{"compound": "dissociation step *CCHCH2CCCHC → *CHCCCH2CHC + *C on the (111) facet of Ir", "method": "rev-vdW-DF2", "remark": "this method missed its lab check", "intrinsic activation energy of the surface step, from the adsorbed reactant [eV]": 1.43}
{"compound": "the gas-phase ion-pair formation e⁻ + Ir(O2CH) → Ir⁺ + O2CH⁻ + e⁻", "method": "ωB97M-V//ωB97X-D3(BJ)", "remark": "not checked against measurements; a ground state's spin is unsure", "reaction threshold energy from thermochemistry at 0 K [eV]": 8.68}